{"compound": "AlTlAgCuS4", "space_group": "I-4", "method": "r2SCAN+D3(BJ)", "remark": "doubtful: it includes the strain energy of another functional's geometry", "formation energy referenced to the I-4 phases of Ag2TlAlS4 and Cu2TlAlS4 [meV per atom]": -4.782}